Computed values

PBEsol gives Sc2GaN3 in No. 71 a calculated Eg of 0.80 eV.